First-principles data

[DFT-r2SCAN] amorphous InGaZnO_x (In/Ga/Zn molar ratio 4/2/3), 96 O atoms, defect-free, melt-quenched sample 3 (remark: such values missed their lab check; a learned potential made the glass): average magnitude of the ¹⁷O quadrupole coupling constant C_Q over all O atoms = 3.49 MHz, ⟨abs(C_Q)⟩ of ¹⁷O over the 46 sites with 3 metal–O bonds each = 4.70 MHz, ⟨abs(C_Q)⟩ of ¹⁷O over the 50 sites with 4 metal–O bonds each = 2.37 MHz
[DFT-r2SCAN] low-density amorphous InGaZnO4 (5.53 g/cm³), 96 O atoms, defect-free, melt-quenched sample 5 (remark: such values missed their lab check; a learned potential made the glass): average magnitude of the ¹⁷O quadrupole coupling constant C_Q over all O atoms = 3.77 MHz, ⟨abs(C_Q)⟩ of ¹⁷O over the 50 sites with 3 metal–O bonds each = 4.78 MHz, ⟨abs(C_Q)⟩ of ¹⁷O over the 45 sites with 4 metal–O bonds each = 2.58 MHz